Calculated properties

HISS gives a vacancy on the Ga site near the interface of Al2O3 and In0.5Ga0.5As (110) (5.0 Å into the In0.5Ga0.5As from interface 1, the upper (110) face of In0.5Ga0.5As against Al2O3, site bonded to 4 As) (remark: one site in one model; includes a wider rearrangement of the stack; the defect moves or rebonds away from this site; not converged with the cell's size; the same calculation in HSE06 missed its lab check) an Et − Ev (+1/-3), In0.5Ga0.5As of 0.56 eV.
BEEF-vdW on rev-vdW-DF2 geometries gives an ordered monolayer of the phosphonic acid C11H23O3P (R-PO(OH)2 → RPO3H* + H*, R = undec-10-enyl, H* on a surface anion) on bare anatase TiO2(101) slab (surface density 2.58 molecules per nm², 1 in each cell) (remark: this kind of calculation missed its lab check; such changes were mostly too negative) a Φ_coated − Φ_uncoated (step in E_vac at zero band bending) of -1.20 eV.
rev-vdW-DF2 predicts that Co/Si-terminated CoSi2(110) with adsorbed CH2C(C)NH2 has a net Bader charge of the adsorbate of -1.95 e, an adsorbate-induced work function change, one adsorbate per 1.21 nm² of -0.77 eV and a largest harmonic frequency of the adsorbed species of 3355 cm^-1.
PBEsol + Landauer transport predicts that RuAl (CsCl-type) Σ7(321)[-111] STGB with Cu substituted for Ru (1.0 solutes per nm² of boundary) (remark: the same calculation in r2SCAN missed its lab check on pure metals' clean boundaries; may not be converged) has a RA_doped − RA_clean of -0.13 fΩ m², a RA of 0.940 fΩ m², a ⟨R⟩, average electron reflection probability of 56.2 % and an areal Landauer conductance of 0.5982 ×10¹⁵ S/m².